With r2SCAN meta-GGA, we obtain for a neutral Nb vacancy in NbIrCo4 (F-43m) (24-atom cell) an average DOS within approximately ±0.4 eV of the Fermi level of 0.926 states/eV per atom, a spin polarisation in the vicinity of the Fermi level of -49.47 %, a total spin magnetic moment of the cell of 30.68 Bohr magnetons and a highest spin moment of any atom of 1.987 Bohr magnetons. Calculations on the (010) face of InCu2Pt3 (Cmmm) (18.1-Å-thick slab) with r2SCAN meta-GGA yield a theoretical band gap Eg of 0.00 eV. With SevenNet-l3i5 (machine-learned potential), we obtain for TiSr2O3F2 (P4/nmm) (remark: without LO-TO splitting) a maximum zone-center phonon frequency (no LO-TO splitting) of 855 cm⁻¹. With HSE12s, we obtain for the (001) face of CsO4Br (I4_1/amd) (11.1-Å-thick slab) a VBM depth below vacuum of 8.97 eV. With r2SCAN meta-GGA, we obtain for an In substitutional on Pb (site 2 of 2) in ordered Cs1.5Rb0.5CdPb (Pm) (1 of 8 replaced) a theoretical maximum gap around the Fermi energy of 0.273 eV and a theoretical energy gap between occupied and unoccupied states of 0.273 eV. Calculations on a two-dimensional (2D) nanosheet of Ga3In3Se4Te2 (Cm) (2-layer) with rev-vdW-DF2 yield a theoretical direct gap Eg,dir of 0.966 eV. Calculations on the (100) surface of SrPd2Sb2 (P4/nmm) (9.3 Å film) with HSEsol (remark: doubtful: it includes the strain energy of another functional's geometry) yield a specific surface energy of 0.81 J/m². With WC, we obtain for In6Ag3Ba2 (P-62m) (remark: doubtful: it includes the strain energy of another functional's geometry) an enthalpy of formation of -0.32 eV per atom.